At the r2SCAN meta-GGA level, CuPd2Sc3 (space group P-3m1) shows an unscreened Drude plasma energy of 5.31 eV, a lowest of the three principal unscreened plasma energies of 5.24 eV, a ħω of the lowest plasmon of 11.64 eV, a plasmonic quality factor −ε_1/ε_2 at 633 nm of 0.84, a solar absorptance α_s (opaque) of 38 % and a visible light transmission (VLT) through a 10 nm film of 61 %.
At the r2SCAN meta-GGA level, B2MnRh5Sc2 (space group P4/mbm) shows an unscreened Drude plasma energy of 3.19 eV, a lowest of the three principal unscreened plasma energies of 2.17 eV, a ħω of the lowest plasmon of 13.43 eV, a solar absorptance α_s (opaque) of 46 %, a visible light transmission (VLT) through a 10 nm film of 25 % and a spectral width of the hyperbolic regime of 0.00 eV.
At the r2SCAN meta-GGA level, LaAu2Sn (space group P63/mmc) shows an unscreened Drude plasma energy of 4.32 eV, a lowest of the three principal unscreened plasma energies of 3.03 eV, a ħω of the lowest plasmon of 12.27 eV, a plasmonic quality factor −ε_1/ε_2 at 633 nm of 0.04, a solar absorptance α_s (opaque) of 42 % and a visible light transmission (VLT) through a 10 nm film of 30 %.
According to r2SCAN meta-GGA, Ga2HfNb2 (space group P4/mbm) has an unscreened Drude plasma energy of 4.09 eV, a lowest of the three principal unscreened plasma energies of 3.11 eV, a ħω of the lowest plasmon of 18.65 eV, a solar absorptance α_s (opaque) of 48 %, a visible light transmission (VLT) through a 10 nm film of 28 % and a spectral width of the hyperbolic regime of 0.00 eV.
At the r2SCAN meta-GGA level, CuPd6Y (space group P4/mmm) shows an unscreened Drude plasma energy of 4.13 eV, a lowest of the three principal unscreened plasma energies of 3.82 eV, a plasmonic quality factor −ε_1/ε_2 at 633 nm of 0.01, a solar absorptance α_s (opaque) of 40 %, a visible light transmission (VLT) through a 10 nm film of 27 % and a spectral width of the hyperbolic regime of 0.00 eV.
According to r2SCAN meta-GGA, AsNi8Si2 (space group C2/m) has an unscreened Drude plasma energy of 4.01 eV, a lowest of the three principal unscreened plasma energies of 3.21 eV, a ħω of the lowest plasmon of 19.53 eV, a plasmonic quality factor −ε_1/ε_2 at 633 nm of 0.21, a solar absorptance α_s (opaque) of 41 % and a visible light transmission (VLT) through a 10 nm film of 29 %.
According to r2SCAN meta-GGA, GaLi4 (space group R-3m) has an unscreened Drude plasma energy of 4.92 eV, a lowest of the three principal unscreened plasma energies of 3.37 eV, a ħω of the lowest plasmon of 10.83 eV, a plasmonic quality factor −ε_1/ε_2 at 633 nm of 2.1, a solar absorptance α_s (opaque) of 29 % and a visible light transmission (VLT) through a 10 nm film of 56 %.
At the r2SCAN meta-GGA level, AlCa2Ir2 (space group C2/c) shows an unscreened Drude plasma energy of 2.74 eV, a lowest of the three principal unscreened plasma energies of 2.49 eV, a ħω of the lowest plasmon of 11.42 eV, a solar absorptance α_s (opaque) of 51 %, a visible light transmission (VLT) through a 10 nm film of 31 % and a spectral width of the hyperbolic regime of 0.00 eV.
At the r2SCAN meta-GGA level, GeNi8Si2 (space group Immm) shows an unscreened Drude plasma energy of 3.50 eV, a lowest of the three principal unscreened plasma energies of 2.83 eV, a ħω of the lowest plasmon of 19.13 eV, a plasmonic quality factor −ε_1/ε_2 at 633 nm of 0.58, a solar absorptance α_s (opaque) of 36 % and a visible light transmission (VLT) through a 10 nm film of 30 %.
At the r2SCAN meta-GGA level, Ag3AuPd4 (space group I4/mmm) shows an unscreened Drude plasma energy of 6.28 eV, a plasmonic quality factor −ε_1/ε_2 at 633 nm of 0.45, a solar absorptance α_s (opaque) of 35 %, a visible light transmission (VLT) through a 10 nm film of 32 %, a spectral width of the hyperbolic regime of 0.00 eV and a mean imaginary dielectric constant ε₂ due to interband transitions at wavelengths of 800 to 2500 nm of 21.
According to r2SCAN+rVV10, NiS5Ta (space group Cmcm) has an unscreened Drude plasma energy of 2.86 eV, a lowest of the three principal unscreened plasma energies of 0.81 eV, a ħω of the lowest plasmon of 6.61 eV, a solar absorptance α_s (opaque) of 54 %, a visible light transmission (VLT) through a 10 nm film of 34 % and a spectral width of the hyperbolic regime of 0.74 eV.
According to r2SCAN meta-GGA, Cu4Ge3La2Si (space group P-4m2) has an unscreened Drude plasma energy of 4.34 eV, a lowest of the three principal unscreened plasma energies of 3.81 eV, a ħω of the lowest plasmon of 14.77 eV, a solar absorptance α_s (opaque) of 43 %, a visible light transmission (VLT) through a 10 nm film of 25 % and a spectral width of the hyperbolic regime of 0.00 eV.